DFT results

optB88-vdW gives LiYAgP$_{2}$ [Pmmm, no. 47] (under uniaxial strain of +2% in the [010] direction, other dimensions fixed) an electronic density of states near the Fermi level (within about 0.2 eV) of 0.362 states/eV per atom.

MS2 predicts that fcc palladium has an electronic density of states near the Fermi level (within about 0.2 eV) of 1.933 states/eV per atom, an average Fermi velocity of 3.085 10⁵ m/s, a G$_{H}$ of 42.28 GPa, a Hill-averaged Young's modulus of 118.6 GPa, an elastic modulus C$_{11}$ of 231.4 GPa and an elastic modulus C$_{12}$ of 186.8 GPa. Experiment gives it a shear modulus of 43 GPa (polycrystal, 298 K, coarse-grained, ultrasonic), a Young's modulus of 123 GPa (polycrystal, conventional grain size), a C11 of 222.13 GPa (single crystal, 293 K, ultrasonic) and a C12 of 176.04 GPa (fcc, single crystal, 300 K, adiabatic).